Simulation summary

A Si atom (bonded to 3 O at 1.63 to 1.65 Å and 1 Si at 2.41 Å; 1.3 Å from the defect's centre; 2.7 Å into the amorphous SiO2 from the Si/SiO2 interface at the channel's upper face) at an O vacancy (charge 0; 2.7 Å into the amorphous SiO2 from the SiO2/HfO2 interface nearest the channel's upper face) in a stack of HfO2/SiO2 bilayer on (001) silicon was studied in DFT-HSE06 (remark: one small model of the interface), where its net charge on Si from ground-state IAO population analysis equals 1.39 e.